Computed values

## vacancy-compensated La-doped Pca2₁ ZrO$_{2}$, La on 6.25% of cation sites and vacancies on 1.56% of O sites, (111) film, biaxial strain ε = -2%, one Zr$_{30}$La$_{2}$O$_{63}$ quasirandom cell, lowest-lying unconstrained +P to −P path found, 32 f.u.
r²SCAN+rVV10 results
remark: not checked against measurements
polarization reversal barrier: 28.6 meV per formula unit

## polar orthorhombic (Pca21) HfO2 with Sr on 6.25% of the cation sites and Nb on 12.5% of the cation sites, stress-free, one quasi-random Hf26Nb4Sr2O64 cell, uniform polarization reversal with oxygen crossing the cation planes, through Pbcm
LDA results
remark: not checked against measurements
polarization reversal barrier: 144.2 meV per formula unit
energy of the switched state referenced to the as-built state, dopants staying on the same sites: -0.8 meV per formula unit
P$_{s}$ = ΔP/2 along the c axis: 71.3 μC/cm2

## polar o-phase HfO$_{2}$ (Pca21, No. 29) with S at an anion-site fraction of 1.56%, stress-free conditions, Hf$_{32}$O$_{63}$S computational cell, 32 formula units reversing polarization by the lowest-barrier unconstrained path located
PBEsol results
remark: not checked against measurements
polarization reversal barrier: 44.5 meV per formula unit

## polar Pca2₁ phase of ZrO$_{2}$ with 12.5 cat.% La and 6.25 cat.% Mo, stress-free, single Zr$_{26}$La$_{4}$Mo$_{2}$O$_{64}$ special quasirandom structure, lowest-barrier path found without constraints for polarization reversal in 32 formula units
r²SCAN+rVV10 results
remark: not checked against measurements; the path passes a structure below both polar states; its saddle is one of uniform reversal
polarization reversal barrier: 2.9 meV per formula unit

## polar orthorhombic (Pca21) Hf0.5Zr0.5O2 with Ca on 3.12% of the cation sites and Ta on 6.25% of the cation sites, stress-free, one quasi-random Zr15Hf14Ta2CaO64 cell, uniform polarization reversal with oxygen crossing the cation planes, through Pbcm
r2SCAN results
remark: not checked against measurements
polarization reversal barrier: 156.6 meV per formula unit
energy of the switched state referenced to the as-built state, dopants staying on the same sites: -0.7 meV per formula unit
P$_{s}$ = ΔP/2 along the c axis: 68.5 μC/cm2

## polar orthorhombic (Pca21) HfO2 with Sc on 12.5% of the cation sites and compensating vacancies on 3.12% of the O sites, (111) film at -2% biaxial strain, one quasi-random Hf28Sc4O62 cell, uniform polarization reversal with the polar and spacer layers swapping roles
PBEsol results
remark: not checked against measurements
polarization reversal barrier: 68.7 meV per formula unit
energy of the switched state referenced to the as-built state, dopants staying on the same sites: 41.8 meV per formula unit
P$_{s}$ = ΔP/2 along the c axis: 51.0 μC/cm2

## polar o-phase (Pca21) Hf$_{0.5}$Zr$_{0.5}$O$_{2}$ containing uncompensated O vacancies at a site concentration of 1.56%, (111) film, biaxial strain ε = 0%, one Hf$_{16}$Zr$_{16}$O$_{63}$ quasirandom cell, lowest-lying unconstrained +P to −P path found, 32 f.u.
r2SCAN results
remark: not checked against measurements; a path that begins at a vacancy wasn't tried
polarization reversal barrier: 58.1 meV per formula unit

## polar Pca2₁ phase of HfO$_{2}$ with 6.25 cat.% Sr and 6.25 cat.% W, zero stress, single Hf$_{28}$Sr$_{2}$W$_{2}$O$_{64}$ SQS, homogeneous polarization switching via the tetragonal phase
HSE06 on r²SCAN+rVV10 geometries results
remark: not checked against measurements
polarization reversal barrier: 27.1 meV per formula unit

## AlN (wurtzite), Fe content 16.7% of cation sites, stress-free, single Al$_{40}$Fe$_{8}$N$_{48}$ special quasirandom structure, collective polarization reversal through the hexagonal-BN-like intermediate
LDA results
remark: not checked against measurements; an electronic state is unsure
polarization reversal barrier: 116.9 meV per formula unit
energy of the switched state referenced to the as-built state, dopants staying on the same sites: -2.9 meV per formula unit

## polar Pca2₁ phase of ZrO$_{2}$ with 6.25 cat.% Zn and 6.25 cat.% Mo, zero stress, single Zr$_{28}$Zn$_{2}$Mo$_{2}$O$_{64}$ SQS, homogeneous polarization switching via the tetragonal phase
HSE06 on r²SCAN+rVV10 geometries results
remark: not checked against measurements; probably an upper bound; the tetragonal structure is distorted
polarization reversal barrier: 9.1 meV per formula unit

## vacancy-compensated Zn-doped Pca2₁ ZrO$_{2}$, Zn on 3.12% of cation sites and vacancies on 1.56% of O sites, (111) film with ε$_{xx}$ = ε$_{yy}$ = +2% in the film plane, one Zr$_{31}$ZnO$_{63}$ SQS supercell, homogeneous reversal via space group Pbcm, O atoms traversing the cation planes
LDA results
remark: not checked against measurements
polarization reversal barrier: 141.3 meV per formula unit
energy of the switched state referenced to the as-built state, dopants staying on the same sites: -1.5 meV per formula unit
P$_{s}$ = ΔP/2 along the c axis: 69.5 μC/cm2

## GaN (wurtzite), Lu content 33.3% of cation sites, (0001) film, biaxial strain ε = -3%, one Ga$_{32}$Lu$_{16}$N$_{48}$ quasirandom cell, lowest-lying unconstrained +P to −P path found, 48 f.u.
r²SCAN+rVV10 results
remark: not checked against measurements
polarization reversal barrier: 80.8 meV per formula unit

## (Zn, Sn)-codoped w-GaN with Zn on 4.17% and Sn on 4.17% of cation sites, stress-free, single Ga$_{44}$Zn$_{2}$Sn$_{2}$N$_{48}$ special quasirandom structure, lowest-barrier path found without constraints for polarization reversal in 48 formula units
r²SCAN+rVV10 results
remark: not checked against measurements
polarization reversal barrier: 115.2 meV per formula unit

## ZrO$_{2}$ (Pca2₁) doped with Sn at 6.25% of the cation sublattice, ε = 0% (biaxial), (001) film, Zr$_{30}$Sn$_{2}$O$_{64}$ SQS supercell, uniform P reversal, spacer and polar layers trading places
r2SCAN results
remark: not checked against measurements
polarization reversal barrier: 36.8 meV per formula unit
energy of the switched state referenced to the as-built state, dopants staying on the same sites: 0.0 meV per formula unit
P$_{s}$ = ΔP/2 along the c axis: 48.3 μC/cm2

## wurtzite GaN with Ca on 12.5% of the cation sites and Ge on 12.5% of the cation sites, stress-free, one quasi-random Ga36Ca6Ge6N48 cell, uniform polarization reversal through the layered hexagonal structure
PBEsol results
remark: not checked against measurements
polarization reversal barrier: 370.3 meV per formula unit
energy of the switched state referenced to the as-built state, dopants staying on the same sites: -2.7 meV per formula unit
P$_{s}$ = ΔP/2 along the c axis: 127.3 μC/cm2

## Al$_{0.67}$Sc$_{0.33}$N (wurtzite), Y content 16.7% of cation sites, (0001) film, biaxial strain ε = +2%, one Al$_{24}$Sc$_{16}$Y$_{8}$N$_{48}$ quasirandom cell, lowest-lying unconstrained +P to −P path found, 48 f.u.
r²SCAN+rVV10 results
remark: not checked against measurements
polarization reversal barrier: 30.0 meV per formula unit

## polar orthorhombic (space group No. 29) Hf$_{0.5}$Zr$_{0.5}$O$_{2}$ with La on 6.25% of cation sites, compensating V_O on 1.56% and uncompensated V_O on 1.56% of O sites, fully relaxed at zero stress, one Hf$_{15}$Zr$_{15}$La$_{2}$O$_{62}$ special quasirandom structure, uniform switching path that exchanges the polar and spacer layers
PBEsol results
remark: not checked against measurements
polarization reversal barrier: 56.1 meV per formula unit
energy of the switched state referenced to the as-built state, dopants staying on the same sites: 32.4 meV per formula unit
P$_{s}$ = ΔP/2 along the c axis: 47.1 μC/cm2

## w-GaN with 4.17% P on the anion sublattice, stress-free conditions, Ga$_{48}$P$_{2}$N$_{46}$ computational cell, 48 formula units reversing polarization by the lowest-barrier unconstrained path located
LDA results
remark: not checked against measurements
polarization reversal barrier: 117.8 meV per formula unit

## polar Pca2₁ phase of HfO$_{2}$ with 6.25 cat.% Al and 3.12 cat.% W, stress-free, single Hf$_{29}$Al$_{2}$WO$_{64}$ special quasirandom structure, lowest-barrier path found without constraints for polarization reversal in 32 formula units
LDA results
remark: not checked against measurements
polarization reversal barrier: 42.0 meV per formula unit

## polar orthorhombic Hf$_{0.5}$Zr$_{0.5}$O$_{2}$ (space group Pca2₁), (101) film, biaxial strain ε = +2%, one Hf$_{16}$Zr$_{16}$O$_{64}$ quasirandom cell, lowest-lying unconstrained +P to −P path found, 32 f.u.
PBEsol results
remark: not checked against measurements; its saddle is one of uniform reversal
polarization reversal barrier: 39.3 meV per formula unit

## Hf$_{0.5}$Zr$_{0.5}$O$_{2}$ (Pca2₁) doped with Sn at 6.25% of the cation sublattice, uniform switching through the tetragonal structure, (001) film, ε$_{biax}$ = -2%, one quasirandom Hf$_{15}$Zr$_{15}$Sn$_{2}$O$_{64}$ cell
PBEsol results
remark: not checked against measurements
polarization reversal barrier: 60.2 meV per formula unit
energy of the switched state referenced to the as-built state, dopants staying on the same sites: 0.9 meV per formula unit
P$_{s}$ = ΔP/2 along the c axis: 59.5 μC/cm2

## wurtzite AlN with Sr on 25% of the cation sites and Hf on 25% of the cation sites, stress-free, one quasi-random Al24Sr12Hf12N48 cell, uniform polarization reversal through the layered hexagonal structure
LDA results
remark: not checked against measurements
polarization reversal barrier: 147.6 meV per formula unit
energy of the switched state referenced to the as-built state, dopants staying on the same sites: -5.4 meV per formula unit
P$_{s}$ = ΔP/2 along the c axis: 98.3 μC/cm2

## vacancy-compensated Ba-doped Pca2₁ Hf$_{0.5}$Zr$_{0.5}$O$_{2}$, Ba on 3.12% of cation sites and vacancies on 1.56% of O sites, (111) film, biaxial strain ε = -3%, one Zr$_{16}$Hf$_{15}$BaO$_{63}$ quasirandom cell, lowest-lying unconstrained +P to −P path found, 32 f.u.
r²SCAN+rVV10 results
remark: not checked against measurements
polarization reversal barrier: 21.6 meV per formula unit

## vacancy-compensated Ca-doped Pca2₁ Hf$_{0.5}$Zr$_{0.5}$O$_{2}$, Ca on 6.25% of cation sites and vacancies on 3.12% of O sites, uniform switching through the tetragonal structure, (111) film, ε$_{biax}$ = 0%, one quasirandom Hf$_{15}$Zr$_{15}$Ca$_{2}$O$_{62}$ cell
r²SCAN+rVV10 results
remark: not checked against measurements; the tetragonal structure is distorted
polarization reversal barrier: 47.2 meV per formula unit
energy of the switched state referenced to the as-built state, dopants staying on the same sites: 40.8 meV per formula unit
P$_{s}$ = ΔP/2 along the c axis: 43.6 μC/cm2
spontaneous polarisation normal to the film surface, P$_{s}$,⊥: 25.3 μC/cm2